First-principles data

According to r2SCAN, an O atom (bonded to 2 In, 1 Ga and 1 Zn; to 2 In and 1 Ga without the defect; 2.10 Å from the defect) at an O vacancy holding two H (charge 0; as two H on metals; the missing O was bonded to 2 In and 1 Zn; nearest metals In at 2.0 Å, In at 2.1 Å, Zn at 2.2 Å, Ga at 2.9 Å and Zn at 3.3 Å) in a-InGaZnO4 cooled at a rate of 3 × 10¹² K/s (remark: such values missed their lab check; a learned potential made the glass) has a quadrupole coupling C_Q of ¹⁷O of 2.05 MHz and a field-gradient asymmetry η of 0.31.